Calculations on the band of the Si-O stretch of OH bonded to Si (mixed with the motion of the slab's own bonds; the higher in wavenumber of 2 such; one mode per cell) at the reacting site before the step O-H* + O-Si(nPr)Cl2* → (O)2Si(nPr)Cl* + HCl (earlier: Si(nPr)Cl3 binds at O-H and loses Cl as HCl) on a-SiO2 (4.1 OH/nm²) (1.5 nm² supercell) with DFT (PBEsol) (remark: such values missed their lab check in r2SCAN+rVV10; one small patch, and a learned potential made the glass) yield a ν̃_harm of 964 cm-1.